We ran LDA on the orthorhombic nickel germanide (100) surface (Pnma) (8.0 Å film) (remark: doubtful: it includes the strain energy of another functional's geometry) and found that its γ_surf is 2.3 J/m².
When the cupric oxide (101) surface (P42/mmc) (5.1 Å film) is calculated with PBEsol (remark: doubtful: it includes the strain energy of another functional's geometry), the γ_surf is 0.7 J/m².
When the (11-20) surface of lithium silicide Li2Si (R-3m) (6.5 Å film) is calculated with LDA (remark: doubtful: it includes the strain energy of another functional's geometry), the γ_surf is 0.7 J/m².
We ran PW91 on the tetragonal hafnium oxide (100) surface (7.2 Å film) (remark: doubtful: it includes the strain energy of another functional's geometry) and found that its γ_surf is 1.0 J/m².
When the (100) surface of strontium scandium hafnium germanide SrSc2HfGe2 (I4mm) (6.3 Å film) is calculated with PBE, the γ_surf is 1.0 J/m².
When the B2 BeCo (110) surface (10.9 Å film) is calculated with rSCAN (remark: doubtful: it includes the strain energy of another functional's geometry), the γ_surf is 2.7 J/m².
When the ordered Mg0.5Zn0.5Te (11-20) surface (P3m1) (11.2 Å film) is calculated with PET-OMAD-S+D3(BJ) (machine-learned potential), the γ_surf is 0.5 J/m².
We ran WC on the (100) surface of platinum palladium silicide PtPdSi2 (Pmn21) (7.1 Å film) (remark: doubtful: it includes the strain energy of another functional's geometry) and found that its γ_surf is 1.6 J/m².
We ran PW91 on the (100) surface of potassium cobalt manganese arsenide KCoMnAs2 (I-4m2) (3.8 Å film) (remark: doubtful: it includes the strain energy of another functional's geometry) and found that its γ_surf is 0.9 J/m².
We ran PBEsol on the L12 FePd3 (111) surface (6.6 Å film) and found that its γ_surf is 1.8 J/m².
We ran PET-OMAD-S+D3(BJ) (machine-learned potential) on the (100) surface of sodium lead oxide Na6PbO5 (I4mm) (11.7 Å film) and found that its γ_surf is 1.3 J/m².
We ran MACE-MPA-0+D3(BJ) (machine-learned potential) on the (11-20) surface of yttrium scandium aluminum nitride YScAlN3 (P3m1) (6.3 Å film) and found that its γ_surf is 2.2 J/m².
When the hcp hafnium (10-10) surface (P63/mmc) (16.4 Å film) is calculated with r2SCAN, the γ_surf is 2.1 J/m².
We ran PET-OMAD-S (machine-learned potential) on the titanium orthosilicate (010) surface (Cmmm) (15.7 Å film) and found that its γ_surf is 1.2 J/m².
When the (010) surface of strontium zinc silicide SrZn2Si2 (Imm2) (6.6 Å film) is calculated with PBEsol, the γ_surf is 1.0 J/m².
When the (010) surface of SiGe2N4 (P21/m) (4.5 Å film) is calculated with PET-OMAD-S (machine-learned potential), the γ_surf is 2.4 J/m².
When the GeN2OSi (100) surface (P21) (4.8 Å film) is calculated with LDA (remark: doubtful: it includes the strain energy of another functional's geometry), the γ_surf is 1.8 J/m².
We ran PBE on the intermetallic PdAu (100) surface (P4/nmm) (4.3 Å film) and found that its γ_surf is 1.3 J/m².
We ran PBEsol on the (10-10) surface of Hf3CN2 (P6322) (9.4 Å film) and found that its γ_surf is 3.4 J/m².
When the (11-20) surface of magnesium mercury zinc telluride MgHgZnTe3 (P3m1) (11.2 Å film) is calculated with PBEsol, the γ_surf is 0.3 J/m².
When the (001) surface of alpha-cristobalite SiO2 (P41212) (7.0 Å film) is calculated with PBEsol, the γ_surf is 2.0 J/m². Experimentally, SiO2 (amorphous, fused silica) has a mean surface energy of 0.3 J/m² (approximate, solid-vapour).
We ran PBEsol on the (10-10) surface of wurtzite CdTe (P63mc) (11.9 Å film) and found that its γ_surf is 0.2 J/m².
When the (001) surface of cobalt platinum silicide CoPtSi2 (P21) (4.7 Å film) is calculated with PBEsol, the γ_surf is 1.0 J/m².
We ran PET-MAD-S 1.6+D3(BJ) (machine-learned potential) on the (11-20) surface of CdZnS2 (P3m1) (3.9 Å film) and found that its γ_surf is 0.5 J/m².
When the (11-20) surface of magnesium beryllium oxide MgBeO2 (P3m1) (10.5 Å film) is calculated with PBEsol, the γ_surf is 0.6 J/m².
When the CrB-type NiZr (010) surface (10.0 Å film) is calculated with PET-OMat-S (machine-learned potential), the γ_surf is 1.3 J/m².
When the (100) surface of B19 TiPt (Pmma) (9.3 Å film) is calculated with PET-MAD-S 1.6 (machine-learned potential), the γ_surf is 1.9 J/m².
We ran SevenNet-l3i5 (machine-learned potential) on the (001) surface of titanium dioxide(B) (12.5 Å film) and found that its γ_surf is 0.4 J/m². Experiment gives TiO2 (rutile, P42/mnm) a mean surface energy of 2.2 J/m² (surface enthalpy).
When the (110) surface of zirconium titanium nitride Zr2TiN3 (I4/mmm) (4.5 Å film) is calculated with r2SCAN (remark: doubtful: it includes the strain energy of another functional's geometry), the γ_surf is 1.5 J/m².
We ran PBE on the calcium molybdate (001) surface (I41/a) (13.8 Å film) (remark: doubtful: it includes the strain energy of another functional's geometry) and found that its γ_surf is 0.4 J/m².
When the ordered Sn0.5Si0.5C (11-20) surface (P63mc) (8.4 Å film) is calculated with RPBE (remark: doubtful: it includes the strain energy of another functional's geometry), the γ_surf is 1.6 J/m².
When the ordered In0.5Ga0.25Al0.25N (010) surface (Cm) (6.7 Å film) is calculated with PET-OMAD-S (machine-learned potential), the γ_surf is 1.6 J/m².